According to rVV10, Ag2ZrCl6 (#148) (-1% biaxial strain in the (0001) plane) has an elastic strain energy of 0.606 meV per atom and a ⟨σ∥⟩ (tension positive) of -0.398 GPa.